Calculated properties

compound, symmetry, case, experiment, functional, remark, result
Nb3W3C5, Cm, -, -, GGA-PBE, -, formation energy -0.28 eV/atom
HgZn2Sn3P6, P-4m2, "neutral antisite P on the Zn sublattice, vs. pure elements, 24 atoms/cell", -, GGA-PBE, -, defect formation energy 2.66 eV
Zr2CS MAX phase, P63/mmc, "(11-20) surface, 8.5 Å film", -, GGA-PBEsol, -, density of electronic states g(E) within roughly 0.2 eV on either side of the Fermi level 0.471 states/eV per atom
PdCu5(100) surface, C2/m, film thickness 19.0 Å, -, GGA-PBE, -, surface formation energy 1.40 J/m2
RhCuAl2, Pmm2, -, -, SCAN, -, density of electronic states g(E) within roughly 0.4 eV on either side of the Fermi level 0.284 states/eV per atom
AlN, Fm-3m, "(001) surface, 6.1 Å film", AlN (P63mc): electron affinity 1.9 eV, r²SCAN+rVV10, -, EA 1.37 eV
rutile-type IrO2(100) surface, -, film thickness 17.9 Å, -, optB86b-vdW, doubtful: it includes the strain energy of another functional's geometry, surface formation energy 2.36 J/m2
Heusler TiFe2Sn, Fm-3m, "Sb dopant on a Sn site, 1/8 substitution", -, r²SCAN, -, density of electronic states g(E) within roughly 0.4 eV on either side of the Fermi level 0.904 states/eV per atom; net spin magnetization integrated over the cell 21.03 Bohr magnetons; largest on-site spin moment 1.924 Bohr magnetons
SnGeSb4Te8, P2/m, -, -, GGA-PBE, -, density of electronic states g(E) within roughly 0.4 eV on either side of the Fermi level 0.434 states/eV per atom
Rb3Au3Sb2, R-3m, -, -, HSE06@PBE, -, theoretical band gap 1.53 eV
MgCd2ZnS4, Pm, "Cl dopant on a S site (next to 3 Cd and 1 Zn), Cl doping level: 12.5%", -, r²SCAN, -, length of lattice vector a 6.843 angstrom; b-axis lattice constant 4.001 angstrom; c lattice constant 6.943 angstrom; average of the 4 shortest interatomic distances from the doping site 2.642 angstrom; change in average atomic volume 2.393 %
K6Si2O7, P21/c, "neutral interstitial H, periodic cell with 30 atoms", -, GGA-PBE, -, maximum host-atom displacement 0.247 angstrom
NiZnAl4, I422, "Cd substituting for Zn, 1 in 4", -, PET-MAD-S 1.6 (machine-learned potential), -, energy of substitution 1.48 eV
Ga6Te3Se2S, -, free-standing 2D crystal, -, r²SCAN+rVV10, -, theoretical band gap 1.58 eV
ordered Ga0.5Al0.5Sb(010) surface, Pmc21, film thickness 22.5 Å, -, GGA-PBEsol, -, ionization energy 4.60 eV
ordered Zr0.5Ti0.5O2(110) surface, C2/m, film thickness 11.0 Å, -, GGA-PBEsol, -, ionization energy 7.10 eV
ZrO2, P42/nmc, -, band gap 5.8 eV (tetragonal), r²SCAN, -, theoretical band gap 4.60 eV
gamma-Ge3N4, Fd-3m, -, -, HSE06+D3(BJ), -, theoretical maximum gap around the Fermi energy 3.439 eV; theoretical E_gap (HOMO-LUMO) 3.439 eV
rhombohedral Sb(11-20) surface, -, film thickness 8.7 Å, "Sb (R-3m): work function 4.55 eV (polycrystal, preferred literature value)", revPBE+D3(BJ), -, vacuum work function 4.04 eV
rock-salt SrO, Fm-3m, -, "smallest direct gap 5.79 eV (NaCl type, single crystal, 2 K, direct gap at X point)", GGA-PBEsol, -, theoretical direct band gap 3.332 eV
ScNbSi2, Pmc21, "(010) surface, 10.4 Å film", -, GGA-PBE, -, surface formation energy 1.91 J/m2
Mg2ZnCl6, C2/m, -, -, r²SCAN+D3(BJ), -, theoretical direct band gap 5.511 eV
Ti2TaVO8, P1, -, -, r²SCAN+D3(BJ)-ATM, -, largest on-site spin moment 1.434 Bohr magnetons
ZrSn3Se8, P-3m1, "free-standing 2D crystal, layer number N = 1", -, PBE+D3(BJ), -, formation energy -0.47 eV/atom